Calculated properties

monoclinic HfO2(010) between W(110) electrodes, W atom (bonded to 2 O at 2.10 to 2.14 Å and 6 W at 2.66 to 3.29 Å; in the electrode's outer plane) in a stack
functional: DFT (r2SCAN)
remark: one small model of the interface
net atomic charge of W from Bader analysis of the ground state: 0.51 e

bare W(110), surface W atom (bonded to H and 10 W; level with the adsorbate-free surface's top heavy atom; one of 3 alike) beside reacted H2 (split into 2 × H (on W)), coverage 0.88 per nm²
functional: r2SCAN on r2SCAN+rVV10 geometries
remark: other products may be lower
Bader atomic charge q(W) in the electronic ground state: 0.09 e
W Bader charge (core-hole state, incl. hole charge): -0.49 e
range of initial-state W 4f7/2 core-level shifts among like atoms (max − min): 0.05 eV

2H-tungsten diselenide (space group P6$_{3}$/mmc), P-Cl pair (PSe–ClSe), 2H polytype, at the measured lattice, charge 0, atom: W with 1 P at 2.43 Å, 1 Cl at 2.47 Å and 4 Se at 2.51 to 2.54 Å, 2.4 Å from the defect
functional: DFT (r2SCAN)
ground-state q$_{Bader}$(W): 1.08 e
change in W Bader charge relative to the perfect crystal: 0.00 e

one W atom on free-standing pristine monolayer 1H-MoS2, at its deepest site
functional: r2SCAN+rVV10
remark: a lower state that displaces an atom of the sheet isn't counted
net atomic charge of W from Bader analysis: 1.12 e
total magnetic moment: 0 μB

clean MgO(100), W atom (bonded to 6 C, and to Mg of the surface) of intact adsorbed W(CO)6, coverage 0.71 per nm²
functional: r2SCAN on r2SCAN+rVV10 geometries
Bader atomic charge q(W) in the electronic ground state: 1.53 e
W Bader charge (core-hole state, incl. hole charge): 1.25 e
adsorbate Bader electron gain in the core-hole state (overstates charge transfer): 0.16

an extra W atom in amorphous Ru37Ta37N26, relaxed from the largest voids, mean over sites
functional: DFT (r2SCAN)
remark: a learned potential made the glass
q$_{Bader}$(W) at the lowest-barrier saddle point: 1.02 e
Bader volume of W at the transition state of the easiest hop: 15.0 Å³
magnetic moment of W at the saddle point of the lowest-barrier hop: 0.0 μB
distance from W to its nearest atom at the easiest hop's saddle: 2.09 Å

cobalt disilicide (space group Fm$\bar{3}$m), W substitutional on Co (WCo)
functional: DFT (r2SCAN)
q$_{Bader}$(W): -0.22 e
local magnetic moment on W: 0.0 μB
Ω$_{rel}$: 10.9 Å³
minimum W-Si distance: 2.38 Å

W single atom on suspended monolayer h-BN with a single V_N defect, where it lands from above
functional: r2SCAN+rVV10
net atomic charge of W from Bader analysis: 0.26 e
Hirshfeld spin population of W, N↑ − N↓: 2.35 μB
total magnetic moment: 3 μB
shortest W-B distance: 2.12 Å

W adatom on free-standing 1L 1H-MoTe$_{2}$ with one top-face Te atom exchanged for O, where it lands from above
functional: r2SCAN+rVV10
net atomic charge of W from Bader analysis: 0.84 e
Hirshfeld spin population of W, N↑ − N↓: 0.00 μB
total magnetic moment: 0 μB
shortest W-O distance: 2.15 Å
shortest W-Mo distance: 2.54 Å
shortest W-Te distance: 2.69 Å

single interstitial W atom in a-Ni$_{60}$Nb$_{40}$, relaxed from the largest voids, mean over sites
functional: DFT (r2SCAN)
remark: a learned potential made the glass
atoms-in-molecules (AIM) charge on W in its relaxed site: 0.02 e
volume enclosed by the zero-flux surfaces around W at its equilibrium site: 16.4 Å³
on-site magnetic moment of tungsten in its relaxed configuration: 0.0 μB
d$_{NN}$ of W at its relaxed site: 2.43 Å

2H-tungsten disulphide (space group P6$_{3}$/mmc), vacancy-Cl pair (VS–ClS), 2H polytype, at the measured lattice, charge +1
functional: DFT (r2SCAN)
average partial charge from Bader analysis of 2 tungsten atoms 1.7 Å away from the defect center: 1.15 e
QTAIM charge of a single W atom 1.8 Å away from the defect centre: 1.16 e
average partial charge from Bader analysis of 12 sulfur atoms 3.5 Å away from the defect center: -0.66 e

TiSi2 (space group Fddd), W migration by the interstitial mechanism, axes a < b < c
functional: DFT (r2SCAN)
net atomic charge of W from Bader analysis, lowest-energy state: 0.02 e
m_W, lowest-energy state: 0.0 μB
ground-state relaxation volume: 21.2 Å³
shortest W–Si interatomic distance in the most stable configuration: 2.51 Å
shortest W–Ti interatomic distance in the most stable configuration: 2.54 Å

tantalum mononitride (space group P$\bar{6}$m2), W interstitial (W$_{i}$)
functional: DFT (r2SCAN)
q$_{Bader}$(W): -0.20 e
local magnetic moment on W: 0.0 μB
Ω$_{rel}$: 27.3 Å³
minimum W-N distance: 2.06 Å
minimum W-Ta distance: 2.35 Å

titanium trialuminide (space group I4/mmm), W substitutional on Ti (WTi)
functional: DFT (r2SCAN)
q$_{Bader}$(W): -3.14 e
local magnetic moment on W: 0.0 μB
Ω$_{rel}$: -4.8 Å³
minimum W-Al distance: 2.69 Å

single interstitial W atom in a-Ni$_{50}$Ta$_{50}$, relaxed from the largest voids, mean over sites
functional: DFT (r2SCAN)
remark: a learned potential made the glass
atoms-in-molecules (AIM) charge on W in its relaxed site: -0.34 e
volume enclosed by the zero-flux surfaces around W at its equilibrium site: 18.0 Å³
on-site magnetic moment of tungsten in its relaxed configuration: 0.0 μB
d$_{NN}$ of W at its relaxed site: 2.49 Å

W single atom + 2 V_S2 (adjacent columns) in free-standing 1H-WS$_{2}$ monolayer, where it lands
functional: r2SCAN+rVV10
net atomic charge of W from Bader analysis: 0.35 e
Hirshfeld spin population of W, N↑ − N↓: 0.00 μB
total magnetic moment: 0 μB
d(W-W)_min: 2.45 Å
shortest W-S distance: 2.55 Å

single interstitial W atom in a-Ta$_{2}$N, relaxed from the largest voids, mean over sites
functional: DFT (r2SCAN)
remark: a learned potential made the glass
atoms-in-molecules (AIM) charge on W in its relaxed site: 0.11 e
volume enclosed by the zero-flux surfaces around W at its equilibrium site: 17.4 Å³
on-site magnetic moment of tungsten in its relaxed configuration: 0.0 μB
d$_{NN}$ of W at its relaxed site: 2.06 Å